Relaxed structures from a DFT study of the reaction Si-O + HCl → Si-Cl + H-O of one molecule with one Si-O bond in amorphous Al2SiO5

They can include metastable forms, forms that only their symmetry keeps from distorting, and reference structures, such as a clean host or a free molecule. Many lattices were held, and may come from another functional. Learned potentials proposed many of the starting structures, and made any amorphous part.

A cell of the film with the gas or its products, at a minimum along the reaction's path (28 Al, 1 Cl, 1 H, 70 O and 14 Si atoms), relaxed in r2SCAN+rVV10:
114
Lattice="11.0831 -0.0884 0.2983 -0.0924 10.9986 0.2826 0.3009 0.2823 11.0026" pbc="T T T"
H 3.71 2.727 0.241
O 0.199 1.572 0.821
Si 1.526 8.53 0.809
O 5.488 0.663 1.122
Si 4.07 6.606 1.135
O 2.873 7.696 1.111
O 0.224 7.701 1.181
Al 6.797 7.819 1.299
Al 9.622 1.341 1.365
O 9.011 10.665 1.366
Al 1.644 2.014 1.509
O 9.465 4.76 1.671
O 1.659 9.853 1.719
O 7.158 3.028 1.794
Al 9.855 6.699 1.828
O 5.379 7.154 1.879
O 8.456 7.832 1.859
O 3.612 5.386 2.093
O 6.681 9.471 2.214
O 1.745 3.612 2.308
Al 8.464 9.479 2.466
O 4.299 2.776 2.637
Si 5.59 10.597 2.667
Al 5.946 2.328 2.843
Al 8.473 3.767 2.765
Si 3.295 4.005 2.78
O 2.092 0.997 2.989
O 9.304 2.134 2.974
O 4.213 9.942 3.038
Al 2.543 10.27 3.128
O 6.297 0.667 3.461
O 9.823 6.553 3.583
O 7.705 4.977 3.793
Al 0.962 4.235 3.988
O 1.265 5.93 4.104
O 8.817 9.904 4.075
Al 0.071 7.114 4.319
O 2.989 4.111 4.376
O 0.072 8.843 4.356
O 0.766 2.49 4.484
O 6.532 2.861 4.458
O 10.132 4.047 4.527
Si 1.466 0.911 4.6
Al 10.061 2.206 4.615
O 10.907 0.292 4.849
Al 9.076 5.512 4.905
O 2.165 10.282 4.898
Al 6.552 4.572 5.135
O 5.25 5.982 5.114
Si 10.066 9.825 5.054
Al 7.01 1.374 5.338
Al 3.878 4.883 5.638
O 4.055 8.279 5.707
O 8.778 1.758 5.754
O 6.79 8.11 5.808
O 10.122 6.535 5.996
Si 5.324 7.369 6.072
O 1.979 1.157 6.157
O 7.83 5.138 6.229
Al 2.592 9.065 6.185
O 6.772 10.73 6.158
O 5.144 3.847 6.277
Si 7.484 9.383 6.547
O 9.228 9.597 6.523
O 2.766 5.286 6.804
O 1.207 8.1 6.823
O 6.725 2.095 7.125
Si 1.149 1.173 7.544
Al 8.519 2.047 7.523
O 5.264 6.883 7.612
Al 10.63 6.895 7.601
Si 5.665 3.238 7.721
O 2.758 9.806 7.828
O 11.227 2.326 7.87
O 0.418 5.481 7.883
Al 7.986 5.094 8.031
O 0.276 10.717 8.013
O 9.072 3.641 8.068
Si 2.054 5.452 8.193
O 7.548 9.15 8.154
O 6.451 4.405 8.448
Al 1.159 9.068 8.403
Al 9.619 10.042 8.416
O 8.937 0.649 8.491
O 4.335 2.708 8.484
O 8.945 6.515 8.473
Al 10.736 3.779 8.68
O 10.548 8.291 8.742
O 2.15 1.344 8.826
O 2.594 6.775 8.923
O 2.172 4.04 9.042
Al 4.329 7.133 9.064
Si 2.97 2.655 9.337
O 4.807 8.874 9.342
Al 3.467 10.04 9.421
Al 6.533 9.088 9.568
O 6.581 2.014 9.846
Al 9.079 7.784 9.845
O 4.399 0.328 9.92
O 9.232 9.621 10.121
O 1.934 9.296 10.158
Al 8.712 0.244 10.339
O 10.747 4.129 10.366
Si 5.819 0.773 10.486
O 8.179 4.687 10.487
O 6.831 10.563 10.523
O 4.698 6.562 10.615
O 7.344 7.886 10.551
O 8.842 1.985 10.974
O 3.086 2.509 11.025
Al 7.408 3.171 10.957
Si 9.643 5.056 11.022
O 9.891 6.682 10.971
Cl 5.326 4.081 11.107

A cell of the film after the reaction (28 Al, 1 Cl, 1 H, 70 O and 14 Si atoms), relaxed in r2SCAN+rVV10:
114
Lattice="11.0831 -0.0884 0.2983 -0.0924 10.9986 0.2826 0.3009 0.2823 11.0026" pbc="T T T"
H 2.595 0.217 0.417
O 2.694 1.18 0.414
O 3.026 7.416 0.845
Si 1.709 8.35 0.831
Si 4.237 6.339 1.018
O 0.02 1.606 1.174
O 0.366 7.583 1.201
O 4.747 10.8 1.185
Al 6.833 7.715 1.273
O 8.895 10.672 1.371
Al 9.45 1.326 1.484
Al 1.616 1.822 1.605
O 9.549 4.771 1.647
O 7.093 3.285 1.824
Al 9.922 6.699 1.805
O 5.481 6.913 1.842
O 8.517 7.816 1.783
O 1.962 9.566 1.865
O 3.717 5.159 1.973
O 6.63 9.284 2.179
O 1.809 3.461 2.364
O 4.425 2.65 2.514
Al 8.387 9.444 2.451
Si 5.492 10.412 2.565
Si 3.386 3.824 2.743
O 6.452 0.651 2.813
Al 8.529 3.861 2.791
Al 6.064 2.322 2.893
O 2.095 0.892 3.117
O 9.074 2.13 3.059
Al 2.669 10.203 3.309
O 4.342 9.886 3.518
O 9.83 6.579 3.563
O 7.71 5.03 3.81
Al 0.96 4.182 3.864
O 1.277 5.866 3.988
O 8.85 9.823 4.042
O 3.163 4.041 4.337
Al 0.119 7.085 4.264
O 10.103 4.059 4.374
O 0.115 8.816 4.381
O 0.736 2.491 4.504
O 6.563 2.804 4.547
Al 10.052 2.213 4.568
Si 1.433 0.877 4.663
O 10.877 0.283 4.848
Al 9.098 5.55 4.901
Si 10.085 9.791 5.033
O 2.125 10.251 5.045
Al 6.584 4.636 5.135
O 5.334 6.092 5.05
Al 3.942 5.013 5.517
Al 7.17 1.608 5.711
O 6.814 8.248 5.776
O 8.932 1.917 5.901
O 4.093 8.304 5.866
O 10.173 6.546 5.969
O 6.869 10.903 5.96
Si 5.406 7.424 6.087
O 1.919 1.216 6.208
O 7.862 5.169 6.241
O 5.216 4.031 6.304
Al 2.607 9.055 6.281
O 2.755 5.753 6.433
Si 7.487 9.541 6.481
O 9.241 9.635 6.514
O 1.19 8.143 6.923
O 6.819 2.237 7.331
Si 1.088 1.234 7.58
Al 9.121 2.222 7.643
O 5.485 6.856 7.598
Al 10.568 7.074 7.57
Si 5.73 3.393 7.742
O 11.013 2.304 7.835
Si 2.086 5.708 7.854
O 0.436 5.774 7.86
O 2.732 9.836 7.879
Al 8.027 5.198 8.044
O 9.278 3.912 8.099
O 7.485 9.402 8.101
O 0.252 10.784 8.098
O 1.941 4.035 8.189
O 4.339 2.882 8.378
O 8.89 6.691 8.431
Al 9.563 10.104 8.445
Al 1.131 9.169 8.475
O 8.987 0.747 8.564
Al 11.027 3.974 8.619
O 6.519 4.479 8.591
O 2.046 1.594 8.833
O 10.511 8.414 8.778
O 2.863 6.648 8.874
Si 2.898 2.956 9.052
Al 4.595 6.968 9.098
O 4.481 0.375 9.412
O 4.882 8.746 9.445
Al 3.558 9.913 9.396
Al 6.572 9.273 9.584
Al 9.067 7.839 9.875
O 9.127 9.672 10.133
O 2.003 9.266 10.215
O 10.87 4.186 10.327
Al 8.655 0.306 10.364
O 6.804 10.854 10.407
Si 5.55 0.802 10.52
O 8.232 4.719 10.522
O 7.324 7.973 10.514
O 6.057 2.316 10.589
O 5.01 6.163 10.558
Cl 2.961 4.054 10.72
O 9.935 6.702 10.929
O 8.76 2.033 11.018
Si 9.73 5.067 10.994
Al 7.442 3.251 11.071

A cell of the film with the gas or its products, at a minimum along the reaction's path (28 Al, 1 Cl, 1 H, 70 O and 14 Si atoms), relaxed in r2SCAN+rVV10:
114
Lattice="10.8393 -0.0528 -0.0692 -0.0423 11.0346 0.3796 -0.0398 0.3741 11.6081" pbc="T T T"
O 5.692 5.166 0.395
O 4.202 0.283 0.517
Al 4.718 9.475 0.457
Si 4.33 4.336 0.555
O 3.092 8.869 0.58
O 6.095 7.776 0.78
O 0.338 8.709 0.812
O 7.505 0.546 0.861
Al 9.811 9.735 0.861
H 9.526 6.154 0.998
O 10.229 0.301 1.058
Si 0.564 3.991 1.354
Si 1.782 8.956 1.508
Cl 8.449 5.798 1.616
O 0.41 5.527 1.679
O 10.208 2.933 1.765
O 1.86 3.225 1.889
O 7.013 2.926 1.98
O 8.596 9.068 1.991
Al 6.879 8.617 2.085
O 5.506 9.664 2.064
Si 7.284 1.38 2.167
Si 10.202 1.376 2.199
O 4.427 3.889 2.168
O 1.603 10.302 2.373
O 2.085 7.735 2.694
Al 4.488 10.996 2.698
O 3.332 1.229 3.031
O 8.726 1.257 3.05
Al 3.141 2.952 2.979
Al 6.033 3.84 3.04
Al 0.722 6.572 3.041
O 6.101 0.688 3.073
Al 1.925 0.136 3.451
O 0.245 1.021 3.599
O 6.642 5.292 3.618
O 10.34 7.459 3.671
O 7.263 7.858 3.695
Al 9.007 8.474 3.676
O 3.621 9.839 3.835
O 4.796 7.098 3.935
Al 3.378 8.059 3.913
O 1.52 5.457 4.097
Si 6.282 6.661 4.331
O 5.541 2.804 4.377
Al 9.344 0.545 4.636
O 3.084 3.496 4.726
O 9.008 9.842 4.77
Al 6.043 0.911 4.866
Si 1.958 4.642 5.357
O 7.75 1.117 5.553
O 2.951 8.243 5.629
O 5.442 10.255 5.595
O 2.077 10.876 5.572
Si 4.501 3.079 5.713
Al 3.638 9.95 5.733
O 6.719 6.518 5.914
O 4.72 1.457 6.009
O 5.1 4.51 6.209
O 0.869 3.93 6.297
O 2.765 5.615 6.41
O 10.244 11.094 6.469
Al 9.133 9.614 6.641
O 9.266 7.825 6.713
Al 2.113 7.47 7.014
O 7.44 9.427 6.987
Al 1.065 10.7 7.015
Al 7.483 7.636 7.099
O 3.59 2.998 7.234
Al 6.561 4.962 7.184
Al 7.606 1.668 7.317
O 7.214 3.346 7.349
Al 5.752 9.874 7.335
O 1.019 8.947 7.403
Al 3.651 1.096 7.484
O 3.915 10.326 7.528
O 1.852 0.996 7.623
Al 3.756 4.731 7.649
O 0.667 6.473 7.615
O 6.298 0.376 7.856
Al 0.912 4.751 7.852
O 5.757 8.121 7.922
Al 10.492 7.851 8.037
O 7.735 6.101 8.099
O 8.845 1.004 8.342
O 3.217 7.396 8.33
O 5.146 5.593 8.384
O 9.651 9.54 8.487
Si 4.71 7.178 8.742
O 0.086 3.394 8.872
O 2.397 4.671 8.883
Al 1.059 1.748 9.024
O 4.252 1.181 9.248
Si 5.775 0.523 9.408
Si 9.598 10.833 9.439
Si 8.52 6.225 9.547
O 9.819 7.116 9.475
O 0.259 0.341 9.554
O 6.713 1.634 10.037
O 8.938 4.74 10.011
Si 10.062 3.64 10.206
O 2.103 2.334 10.325
O 4.864 7.369 10.323
O 7.435 6.861 10.538
Al 2.322 4.156 10.568
O 5.549 10.183 10.573
O 9.426 2.345 10.783
Al 8.14 1.225 10.919
Al 3.688 1.751 10.872
O 8.854 10.601 10.934
O 4.193 3.396 11.195
O 0.502 4.248 11.249
Si 6.051 6.96 11.325
O 2.917 5.391 11.697

A cell of the film after the reaction (28 Al, 1 Cl, 1 H, 70 O and 14 Si atoms), relaxed in r2SCAN+rVV10:
114
Lattice="10.8393 -0.0528 -0.0692 -0.0423 11.0346 0.3796 -0.0398 0.3741 11.6081" pbc="T T T"
O 4.233 0.334 0.594
Si 4.323 4.371 0.625
O 5.665 5.236 0.589
Al 4.695 9.494 0.555
Cl 8.278 6.586 0.673
O 3.043 8.944 0.665
O 0.288 8.781 0.848
O 7.481 0.659 0.856
O 5.846 7.88 0.879
Al 9.787 9.839 0.878
O 10.205 0.46 0.968
Si 0.499 4.014 1.366
Si 1.72 9.007 1.576
O 0.28 5.535 1.689
O 10.132 2.986 1.788
O 7.015 3.007 2
O 1.791 3.27 1.951
O 8.554 9.249 2.033
Al 6.848 8.72 2.102
Si 10.171 1.431 2.211
Si 7.267 1.455 2.182
O 4.368 3.891 2.222
O 5.501 9.765 2.156
O 1.496 10.344 2.447
O 1.999 7.777 2.759
Al 4.468 11.06 2.772
Al 0.638 6.574 3.044
O 6.086 0.787 3.097
O 3.292 1.274 3.098
O 8.705 1.274 3.061
Al 3.064 3.001 3.053
Al 5.999 3.897 3.052
Al 1.908 0.161 3.51
O 6.64 5.386 3.48
O 0.207 1.061 3.617
O 10.193 7.406 3.621
O 7.236 7.925 3.669
Al 8.973 8.54 3.662
O 3.552 9.861 3.872
O 4.751 7.139 3.955
Al 3.303 8.063 4.001
O 1.489 5.549 4.168
Si 6.261 6.705 4.273
O 5.497 2.864 4.394
Al 9.374 0.58 4.651
O 2.996 3.552 4.802
O 9.078 9.873 4.779
Al 6.06 0.981 4.887
Si 1.9 4.764 5.466
O 7.778 1.14 5.575
O 5.454 10.316 5.561
O 2.086 10.92 5.632
Si 4.446 3.114 5.736
O 6.748 6.51 5.826
O 2.97 8.278 5.755
Al 3.653 9.981 5.763
O 4.752 1.502 6.051
O 5.047 4.544 6.191
O 0.776 4.12 6.414
O 2.768 5.708 6.503
O 10.277 11.12 6.496
Al 9.187 9.63 6.638
O 9.352 7.848 6.74
O 7.487 9.419 6.891
Al 7.546 7.621 7.005
Al 6.52 4.93 7.123
Al 1.087 10.704 7.07
Al 7.635 1.667 7.345
O 3.558 3.006 7.267
O 7.187 3.327 7.335
Al 2.218 7.533 7.26
Al 5.812 9.858 7.275
Al 3.71 1.085 7.504
O 4.003 10.323 7.539
O 1.072 8.996 7.562
O 1.949 0.864 7.74
Al 3.69 4.734 7.717
O 5.814 8.081 7.774
O 6.379 0.307 7.883
O 7.742 6.047 7.939
O 0.75 6.586 7.886
Al 0.74 4.807 8.043
Al 10.477 7.917 8.162
O 8.895 1.092 8.418
O 5.159 5.529 8.375
O 9.645 9.612 8.509
O 3.397 7.432 8.583
Si 4.942 7.132 8.768
O 0.341 2.953 8.926
O 2.34 4.665 8.958
O 9.902 4.787 9.048
Al 1.294 1.506 9.221
O 4.297 1.178 9.253
Si 8.673 5.898 9.26
Si 5.793 0.462 9.413
O 9.455 7.247 9.488
Si 9.605 10.878 9.493
O 6.663 1.631 10.041
Si 10.273 3.513 10.043
O 0.229 11.283 10.111
O 5.724 7.278 10.175
O 7.628 5.177 10.273
O 2.251 2.265 10.492
Al 2.366 4.107 10.621
O 5.508 10.172 10.637
O 9.089 2.786 10.751
Al 8.117 1.345 10.92
Al 3.889 1.8 10.92
H 7.87 4.498 10.919
O 8.803 10.705 10.963
O 4.312 3.471 11.211
O 0.526 4.169 11.253
Si 6.279 6.965 11.636
O 2.909 5.387 11.731

A cell of the film after the gas was taken out (28 Al, 70 O and 14 Si atoms), relaxed in r2SCAN+rVV10:
112
Lattice="10.8393 -0.0528 -0.0692 -0.0423 11.0346 0.3796 -0.0398 0.3741 11.6081" pbc="T T T"
O 5.76 5.008 0.294
Al 4.558 9.617 0.395
O 4.126 0.317 0.504
Si 4.34 4.321 0.536
O 3.002 8.889 0.521
O 7.49 0.552 0.836
O 0.289 8.705 0.838
Al 9.752 9.705 0.86
O 6.27 7.443 1.039
O 10.206 0.262 1.057
Si 0.494 3.999 1.37
Si 1.733 8.959 1.512
O 10.17 2.888 1.73
O 0.197 5.495 1.743
O 1.823 3.295 1.929
O 5.443 9.634 1.94
O 7.024 2.924 1.973
O 8.545 9.073 2.008
Si 7.269 1.375 2.147
Al 6.831 8.616 2.117
Si 10.169 1.344 2.186
O 4.438 3.893 2.153
O 1.61 10.313 2.375
O 2.048 7.739 2.684
Al 4.461 10.978 2.692
O 6.076 0.669 3.041
O 3.314 1.238 3.023
O 8.699 1.228 3.043
Al 3.137 2.974 2.969
Al 6.064 3.876 3.018
Al 0.654 6.574 3.027
Al 1.89 0.165 3.445
O 0.217 1.024 3.594
O 6.721 5.329 3.561
O 10.269 7.44 3.675
Al 8.969 8.49 3.691
O 7.226 7.909 3.751
O 3.647 9.797 3.819
Al 3.358 8.012 3.922
O 4.782 7.044 3.975
O 1.566 5.549 4.103
Si 6.295 6.651 4.336
O 5.565 2.831 4.359
Al 9.338 0.555 4.642
O 3.109 3.543 4.711
Al 6.044 0.926 4.845
O 9.011 9.855 4.779
Si 1.992 4.703 5.35
O 7.746 1.133 5.548
O 2.076 10.87 5.549
O 2.966 8.244 5.648
O 5.449 10.271 5.579
Si 4.518 3.103 5.697
Al 3.644 9.949 5.706
O 6.751 6.495 5.926
O 4.72 1.475 5.977
O 5.129 4.514 6.225
O 0.897 3.974 6.272
O 2.81 5.641 6.43
O 10.249 11.099 6.471
Al 9.137 9.614 6.64
O 9.275 7.825 6.711
O 7.442 9.431 6.976
Al 1.075 10.701 7.005
Al 2.168 7.488 7.068
Al 7.492 7.641 7.108
O 3.602 3.006 7.223
Al 6.581 4.977 7.213
Al 7.605 1.679 7.316
Al 5.752 9.877 7.315
O 7.238 3.361 7.369
O 1.046 8.96 7.423
Al 3.653 1.109 7.453
O 3.915 10.339 7.502
O 1.855 1.008 7.595
O 0.708 6.488 7.611
Al 3.777 4.731 7.664
O 6.288 0.379 7.846
Al 0.933 4.763 7.844
O 5.759 8.13 7.917
Al 10.515 7.853 8.024
O 7.716 6.152 8.17
O 8.835 0.997 8.338
O 5.156 5.596 8.412
O 3.253 7.42 8.419
O 9.642 9.53 8.479
O 0.103 3.391 8.847
Si 4.759 7.187 8.8
O 2.408 4.674 8.889
Al 1.046 1.747 8.991
O 4.236 1.182 9.232
Si 5.762 0.527 9.395
Si 9.594 10.825 9.428
O 0.26 0.331 9.522
O 9.879 7.107 9.464
Si 8.581 6.227 9.583
O 8.969 4.71 9.949
O 6.702 1.633 10.027
Si 10.088 3.624 10.189
O 2.062 2.339 10.305
O 5.052 7.388 10.368
Al 2.313 4.172 10.579
O 5.506 10.191 10.575
O 7.614 6.788 10.725
Al 3.635 1.763 10.832
O 9.448 2.327 10.761
Al 8.141 1.228 10.897
O 8.839 10.595 10.918
O 4.129 3.385 11.182
O 0.502 4.254 11.256
Si 6.173 6.86 11.407
O 2.942 5.418 11.693

A cell of the film with the gas or its products, at a minimum along the reaction's path (28 Al, 1 Cl, 1 H, 70 O and 14 Si atoms), relaxed in r2SCAN+rVV10:
114
Lattice="10.8393 -0.0528 -0.0692 -0.0423 11.0346 0.3796 -0.0398 0.3741 11.6081" pbc="T T T"
O 5.849 5.068 0.352
O 4.043 0.191 0.506
Si 4.533 4.168 0.531
Al 4.624 9.523 0.47
O 7.543 0.563 0.885
O 0.384 8.687 0.92
Al 9.861 9.719 0.899
O 6.235 7.595 0.955
O 3.202 8.67 0.97
O 10.276 0.294 1.085
Si 0.508 4.028 1.411
O 0.215 5.536 1.738
Si 1.786 8.882 1.703
O 10.191 2.918 1.771
O 1.855 3.334 1.928
O 7.091 2.96 2.01
O 8.638 9.076 2.029
O 5.584 9.739 1.964
Al 6.91 8.662 2.103
Si 7.301 1.405 2.177
Si 10.199 1.372 2.219
O 4.503 3.926 2.204
O 1.583 10.248 2.526
Al 4.497 10.988 2.684
O 1.988 7.676 2.903
O 3.333 1.255 3.004
Al 3.177 2.998 2.955
O 6.092 0.728 3.064
O 8.734 1.239 3.075
Al 6.124 3.897 3.063
Al 0.6 6.517 3.127
Al 1.907 0.225 3.488
O 0.253 1.08 3.632
O 6.822 5.343 3.576
O 7.252 7.938 3.739
Al 8.996 8.506 3.731
O 10.203 7.354 3.78
O 3.749 9.793 3.826
O 4.832 7.004 3.949
Al 3.444 8.019 3.924
O 1.427 5.359 4.117
Si 6.352 6.662 4.327
O 5.638 2.855 4.408
Al 9.366 0.579 4.675
O 3.138 3.508 4.725
O 9.042 9.872 4.819
Al 6.09 0.942 4.864
Si 1.983 4.614 5.366
O 7.784 1.148 5.58
O 5.534 10.276 5.597
O 2.156 10.896 5.566
Si 4.557 3.1 5.709
O 3.087 8.24 5.653
Al 3.72 9.958 5.698
O 6.792 6.519 5.925
O 4.739 1.469 5.977
O 5.137 4.537 6.219
O 0.933 3.891 6.343
O 2.801 5.633 6.383
O 10.307 11.132 6.481
Al 9.202 9.649 6.685
O 9.311 7.858 6.754
Al 2.184 7.458 6.972
Al 1.129 10.705 7.003
Al 7.538 7.66 7.117
O 7.513 9.458 7.073
O 3.646 3.006 7.243
Al 6.604 4.99 7.198
Al 7.618 1.686 7.349
O 1.067 8.927 7.27
Al 5.805 9.892 7.329
O 7.246 3.372 7.378
Al 3.703 1.093 7.477
O 3.969 10.331 7.501
O 1.897 1.014 7.621
Al 3.788 4.736 7.633
O 0.727 6.496 7.598
Al 0.914 4.778 7.846
O 6.305 0.386 7.863
O 5.787 8.13 7.9
Al 10.574 7.882 8.033
O 7.731 6.166 8.172
O 8.858 1.002 8.348
O 5.164 5.598 8.389
O 3.278 7.437 8.372
O 9.818 9.602 8.512
Si 4.801 7.176 8.769
O 0.14 3.435 8.913
O 2.407 4.737 8.851
Al 1.159 1.82 9.015
O 4.282 1.181 9.25
H 2.755 8.569 9.318
Si 5.786 0.488 9.422
O 9.906 7.125 9.459
Si 9.667 10.89 9.47
O 0.249 0.545 9.644
Si 8.592 6.268 9.585
O 6.754 1.569 10.045
O 8.962 4.75 9.964
Cl 2.099 9.525 9.976
Si 10.061 3.651 10.224
O 2.222 2.455 10.313
O 5.025 7.363 10.345
Al 2.19 4.251 10.519
O 5.509 10.151 10.595
O 7.615 6.872 10.699
O 9.413 2.381 10.825
Al 8.174 1.209 10.944
Al 3.752 1.762 10.886
O 8.918 10.596 10.956
O 0.486 4.298 11.281
O 4.626 3.131 11.418
Si 6.175 6.909 11.398
O 3.133 5.202 11.594

A cell of the film with the gas or its products, at a minimum along the reaction's path (28 Al, 1 Cl, 1 H, 70 O and 14 Si atoms), relaxed in r2SCAN+rVV10:
114
Lattice="10.8393 -0.0528 -0.0692 -0.0423 11.0346 0.3796 -0.0398 0.3741 11.6081" pbc="T T T"
Al 4.593 9.645 0.375
O 4.276 0.327 0.519
Si 4.492 4.275 0.646
O 7.038 7.551 0.625
O 3.029 8.98 0.686
O 7.575 0.589 0.849
O 5.687 5.332 0.781
O 0.354 8.82 0.828
Al 9.825 9.957 0.901
O 10.356 0.519 1.007
Si 0.531 4.039 1.408
O 0.325 5.578 1.663
Si 1.794 8.967 1.69
O 10.139 3.049 1.841
Al 7.044 8.617 1.948
O 5.547 9.501 1.862
O 7.042 2.935 2.023
O 1.805 3.261 1.985
O 8.71 9.262 2.065
Si 7.317 1.394 2.167
Si 10.221 1.492 2.241
O 4.434 3.859 2.272
O 1.425 10.21 2.609
O 2.092 7.678 2.744
Al 4.574 10.921 2.69
O 6.144 0.63 3.043
O 3.339 1.192 3.002
Al 3.13 2.933 3.014
O 8.753 1.245 3.057
Al 6.08 3.882 3.077
Al 0.68 6.522 3.079
Al 1.898 0.223 3.518
O 0.268 1.135 3.636
O 6.82 5.301 3.603
O 10.308 7.446 3.646
O 7.332 7.895 3.603
Al 9.049 8.544 3.7
O 3.729 9.759 3.785
O 4.876 7.035 3.893
Al 3.455 7.987 3.946
O 1.465 5.387 4.111
Si 6.396 6.677 4.277
O 5.591 2.79 4.393
Al 9.382 0.579 4.665
O 3.064 3.46 4.772
O 9.111 9.871 4.816
Al 6.082 0.934 4.858
Si 1.934 4.634 5.405
O 7.796 1.134 5.554
O 5.517 10.262 5.569
O 2.172 10.901 5.591
Si 4.526 3.092 5.725
O 3.035 8.23 5.653
Al 3.713 9.93 5.721
O 6.815 6.583 5.865
O 4.755 1.461 6.012
O 5.101 4.558 6.131
O 0.839 3.973 6.376
O 2.768 5.647 6.393
O 10.334 11.171 6.466
Al 9.272 9.638 6.684
O 9.42 7.878 6.81
O 7.563 9.443 6.981
Al 1.133 10.71 7.031
Al 6.556 4.956 7.118
Al 2.177 7.489 7.092
Al 7.639 7.635 7.112
Al 7.654 1.679 7.313
O 3.651 3.021 7.264
O 7.179 3.327 7.317
Al 5.861 9.835 7.294
O 1.117 8.98 7.395
Al 3.732 1.067 7.471
O 4.027 10.302 7.516
Al 3.739 4.778 7.648
O 1.955 0.928 7.702
O 0.691 6.533 7.709
O 6.396 0.333 7.843
Al 0.801 4.797 7.936
O 5.898 8.104 7.93
O 7.731 6.026 8.017
O 3.393 7.377 8.348
Al 10.594 7.954 8.274
O 8.904 1.151 8.422
O 5.196 5.54 8.358
O 9.872 9.757 8.505
Si 4.889 7.137 8.775
O 0.317 3.191 8.949
O 2.372 4.746 8.875
O 4.304 1.157 9.227
Al 1.346 1.717 9.155
O 9.702 4.965 9.339
Si 5.793 0.428 9.357
Si 8.551 6.13 9.425
O 9.261 7.522 9.435
Si 9.713 11 9.496
O 0.327 0.506 9.782
O 6.632 1.562 10.067
Si 10.19 3.649 10.117
O 5.271 7.251 10.344
Cl 1.185 7.792 10.273
O 2.404 2.458 10.402
Al 2.236 4.259 10.539
O 5.48 10.093 10.512
O 7.554 5.851 10.653
O 9.128 2.743 10.789
Al 8.117 1.359 10.889
Al 4.029 1.915 10.876
O 8.905 10.753 10.959
O 0.527 4.209 11.298
O 4.791 3.366 11.36
Si 6.402 6.729 11.392
H 0.516 8.585 11.487
O 3.061 5.217 11.702

A cell of the film after the reaction (28 Al, 1 Cl, 1 H, 70 O and 14 Si atoms), relaxed in r2SCAN+rVV10:
114
Lattice="10.8393 -0.0528 -0.0692 -0.0423 11.0346 0.3796 -0.0398 0.3741 11.6081" pbc="T T T"
Si 6.488 6.528 0.215
Al 4.654 9.398 0.374
O 4.192 0.161 0.451
Si 4.579 4.158 0.54
O 5.92 5.047 0.476
O 3.006 8.91 0.746
O 0.296 8.751 0.805
O 7.549 0.664 0.874
Al 9.856 9.861 0.94
O 10.354 0.445 1.042
Si 0.519 4.087 1.318
O 7.359 7.21 1.322
O 0.233 5.62 1.547
Si 1.675 8.897 1.624
O 10.189 3.029 1.766
O 1.879 3.352 1.76
O 5.639 9.529 1.881
O 7.071 3.007 2.106
Si 7.315 1.455 2.201
Si 10.224 1.479 2.214
O 4.461 3.959 2.216
Al 7.097 8.66 2.201
O 8.742 9.315 2.214
Al 4.579 10.935 2.592
O 2.03 7.577 2.693
O 1.405 10.104 2.654
O 3.309 1.217 2.867
Al 3.134 2.956 2.866
O 6.108 0.705 3.048
Al 0.586 6.474 3.023
O 8.764 1.294 3.073
Al 6.068 3.95 3.119
Al 1.895 0.227 3.443
O 0.29 1.18 3.616
O 6.761 5.387 3.665
O 3.754 9.817 3.731
O 10.327 7.408 3.784
Al 3.396 8.059 3.789
Al 9.11 8.565 3.834
O 1.153 5.071 3.903
O 4.848 7.143 3.901
O 7.343 8.004 3.885
O 5.537 2.884 4.425
Si 6.339 6.753 4.359
Al 9.384 0.66 4.692
O 2.982 3.369 4.656
Al 6.033 0.984 4.866
O 9.085 9.952 4.881
Si 1.656 4.328 5.191
O 2.792 8.313 5.422
O 2.133 10.948 5.537
O 7.752 1.188 5.571
Al 3.654 9.963 5.637
O 5.46 10.309 5.586
Si 4.435 3.147 5.726
O 4.701 1.516 6.014
O 6.65 6.608 5.977
O 10.346 0.178 6.141
O 0.597 3.686 6.226
O 4.985 4.657 6.176
O 2.336 5.385 6.215
O 9.291 7.942 6.732
Al 9.144 9.743 6.722
Al 1.975 7.464 6.751
O 7.443 9.477 7.042
Al 1.124 10.752 6.997
Al 7.528 7.691 7.107
O 3.552 3.103 7.22
Al 6.488 5.023 7.225
Al 7.577 1.732 7.341
O 7.108 3.394 7.345
Al 5.746 9.925 7.333
O 3.537 6.912 7.374
O 1.077 8.974 7.386
Al 3.679 1.129 7.478
Al 3.649 4.973 7.483
O 3.903 10.319 7.472
O 1.895 1.024 7.638
Al 0.901 4.775 7.635
O 0.609 6.533 7.57
O 6.278 0.422 7.834
O 7.746 6.143 8.066
Al 10.499 7.929 8.065
O 5.772 8.21 8.074
O 8.834 1.059 8.353
O 5.156 5.609 8.537
Si 4.618 7.187 8.507
O 9.749 9.657 8.521
O 2.321 4.829 8.769
O 0.113 3.464 8.851
Al 1.141 1.864 9.012
O 4.263 1.172 9.241
Si 5.786 0.511 9.401
Si 8.458 6.306 9.543
O 9.729 7.239 9.478
Si 9.651 10.95 9.485
O 0.291 0.516 9.609
Cl 3.235 7.95 9.825
O 6.727 1.622 10.014
O 8.926 4.835 10.004
Si 10.053 3.73 10.155
O 2.26 2.509 10.277
Al 2.208 4.318 10.432
O 7.235 6.881 10.43
O 5.56 10.153 10.529
O 9.408 2.456 10.766
Al 8.151 1.307 10.919
Al 3.778 1.773 10.887
O 8.908 10.696 10.981
O 0.5 4.346 11.194
O 4.676 3.106 11.479
O 3.251 5.239 11.48
H 4.223 7.392 11.641
O 5.069 7.847 11.816
